DFT results

## thermal ALD of Al3Ti on Al-terminated Al3Ti(110) from TiBr4, then AlH(CH3)2, doses: 10 Pa for 2 s then 100 Pa for 10 s, with 5 s purges
a mean-field microkinetic model on r²SCAN+rVV10//rev-vdW-DF2 (worse than guessing on published processes) results
remark: this model missed its lab check; saturation is unsure, as dense layers rebuild the surface; the cycles deposit an excess of the co-reactant's metal, with solid C favoured; the amount may depend on the film's assumed reach; the co-reactant alone keeps depositing its own metal
net growth per cycle (GPC) of Al at 300 °C: 21000 atoms/nm²
net growth per cycle (GPC) of Ti at 300 °C: 0.023 atoms/nm²
net growth per cycle (GPC) of Al at 400 °C: 440000 atoms/nm²
net growth per cycle (GPC) of Ti at 400 °C: 0.00 atoms/nm²

## thermal ALD cycle TaI₅ → purge → AlCl₃ → purge → H₂ → purge for Al₃Ta on the Al-terminated (110) surface of Al₃Ta, doses: 10 Pa for 2 s then 100 Pa for 10 s then 100 Pa for 10 s, with 5 s purges
a mean-field microkinetic model on rev-vdW-DF2 (worse than guessing on published processes) results
remark: this model missed its lab check; growth from the precursor alone may be false; saturation is unsure, as dense layers rebuild the surface; no growth of Al3Ta, with solid Ta3I7 favoured; that may be false, as this functional puts deposition too far uphill
net growth per cycle (GPC) of Al at 200 °C: 0.00 atoms/nm²
net growth per cycle (GPC) of Ta at 200 °C: 0.00 atoms/nm²

## thermal ALD of CoAl on Al/Co-terminated CoAl(110) from CoCl2, then Al(CH3)3, doses: 10 Pa for 2 s then 100 Pa for 10 s, with 5 s purges
a mean-field microkinetic model on optB88-vdW//rev-vdW-DF2 (worse than guessing on published processes) results
remark: this model missed its lab check; growth from the precursor alone may be false; no growth of CoAl, with solid C favoured; that may be false, as this functional puts deposition too far uphill; not yet steady
net growth per cycle (GPC) of Al at 100 °C: 0.00 atoms/nm²
net growth per cycle (GPC) of Co at 100 °C: 0.022 atoms/nm²
net growth per cycle (GPC) of Al at 300 °C: 0.0059 atoms/nm²
net growth per cycle (GPC) of Co at 300 °C: 0.0095 atoms/nm²
net growth per cycle (GPC) of Al at 400 °C: 0.026 atoms/nm²
net growth per cycle (GPC) of Co at 400 °C: 0.016 atoms/nm²

## thermal ALD of NiAl on Al/Ni-terminated NiAl(110) from Ni(CO)4, then AlH3(N(CH3)3), doses: 10 Pa for 2 s then 100 Pa for 10 s, with 5 s purges
a mean-field microkinetic model on r²SCAN+rVV10//rev-vdW-DF2 (worse than guessing on published processes) results
remark: this model missed its lab check; growth from the precursor alone may be false; the model has no sink for the precursor's carbon, so any that stays limits growth; unlimited, CVD-like growth from an endless supply of gas, off the film's composition, with solid Al2O3 favoured; the amount may depend on the film's assumed reach; the co-reactant alone keeps depositing its own metal; the precursor alone deposits more if its residues can form a compound
net growth per cycle (GPC) of Al at 400 °C: 1.1e+07 atoms/nm²
net growth per cycle (GPC) of Ni at 400 °C: 2700 atoms/nm²